PBEsol run on CsMg₄PAs₂ in P4/mmm finished: hole conductivity effective mass (directional harmonic mean) = 1.040 m_e, arithmetic mean of the Voigt and Reuss shear moduli = 20.72 GPa, aggregate Young's modulus Y (VRH) = 50.40 GPa, second-order elastic constant C11 = 83.04 GPa, second-order elastic constant C12 = 15.41 GPa